Computed values

With PBE+D3(BJ), we obtain for In4GaP2Sb3 in No. 160 (under uniaxial strain of +2.4% in the [0001] direction, other dimensions fixed) an E(ε) − E(0) of 5.135 meV/atom and a uniaxial tensile stress (negative in compression) of 2.197 GPa.

With PET-OMat-S (machine-learned potential), we obtain for CoPdTe4 in No. 10 (-2.4% equibiaxial strain in (001)) an E(ε) − E(0) of 6.760 meV/atom and an average in-plane stress (σ_xx + σ_yy)/2 (tensile > 0) of -1.974 GPa.

With PET-OMat-S+D3(BJ) (machine-learned potential), we obtain for an atomically thin sheet of Hf3S5Te (in-plane strain: +6%, biaxial) an E(ε) − E(0) of 68.58 meV/atom and a mean in-plane stress (σ_xx + σ_yy)/2 (negative in compression) of 4.180 N/m.

With PBEsol, we obtain for InGaPAs in No. 115 (-1.2% equibiaxial strain in (110)) an E(ε) − E(0) of 2.344 meV/atom and an average in-plane stress (σ_xx + σ_yy)/2 (tensile > 0) of -1.271 GPa.

With PBEsol, we obtain for ordered Sn0.25Ge0.625Si0.125 in No. 121 (ε_biax = +2% in the (001) plane, all other strains zero) an E(ε) − E(0) of 8.188 meV/atom and an average in-plane stress (σ_xx + σ_yy)/2 (tensile > 0) of 2.604 GPa.

Calculations on W2Mo in Fmmm (+1.5% uniaxial strain along [010]) with r2SCAN (remark: doubtful) yield an E(ε) − E(0) of 4.567 meV/atom.

Calculations on NbZrO4 in No. 115 (-0.5% equibiaxial strain in (110)) with MACE-MPA-0 (machine-learned potential) yield an E(ε) − E(0) of 0.665 meV/atom and an average in-plane stress (σ_xx + σ_yy)/2 (tensile > 0) of -1.923 GPa.

With rev-vdW-DF2, we obtain for PbBrI in No. 160 (+1.2% equibiaxial strain in (0001)) an E(ε) − E(0) of 0.835 meV/atom and an average in-plane stress (σ_xx + σ_yy)/2 (tensile > 0) of 0.298 GPa.

Calculations on Nb3MoSe8 in No. 25 (-1.5% equibiaxial strain in (010)) with rev-vdW-DF2 (remark: doubtful) yield an E(ε) − E(0) of 5.365 meV/atom.

With PBEsol, we obtain for Ti2Si3C5 in R3m (-1.2% biaxial strain in the (0001) plane) an E(ε) − E(0) of 4.537 meV/atom and an average in-plane stress (σ_xx + σ_yy)/2 (tensile > 0) of -5.364 GPa.

Calculations on wurtzite silicon carbide (+1.5% equibiaxial strain in (10-10)) with Vashishta (force field) yield an E(ε) − E(0) of 6.117 meV/atom and an average in-plane stress (σ_xx + σ_yy)/2 (tensile > 0) of 6.250 GPa.

Calculations on ordered AlSe0.5S0.5 in No. 187 (+2.4% equibiaxial strain in (0001)) with CHGNet 0.3.0+D3(BJ) (machine-learned potential) yield an E(ε) − E(0) of 6.522 meV/atom and an average in-plane stress (σ_xx + σ_yy)/2 (tensile > 0) of 2.155 GPa.